First-principles data

ZrRh<sub>2</sub>Pt [P4/mmm, #123] was studied in r2SCAN meta-GGA, where its net magnetic moment equals 0.00 μB per atom.

Within r2SCAN meta-GGA, ZrWN<sub>2</sub> [P2<sub>1</sub>/m, #11] is found to have a net magnetic moment of 0.00 μB per atom.